Calculated properties

When Zr$_2$CoNi$_3$Ge$_3$ (zirconium cobalt nickel germanide) (Amm2) (-1% (001) biaxial strain) is calculated with hybrid DFT (HSE06), the volume per atom is 14 Å^3/atom.
We ran vdW-DF3-opt2 on Ag$_3$Pd$_3$InSb (silver palladium indium antimonide) (Imm2) (+1.2% (010) biaxial strain) and found that its calculated band gap E$_g$ is 0.0 eV.